rSCAN predicts that NiOsAl2 (#123) (remark: doubtful: the cell and its end members may not have kept one structure) has an energy of mixing ΔE_mix (reference states: OsAl and NiAl, both in space group Pm-3m) of -63.95 meV atom⁻¹.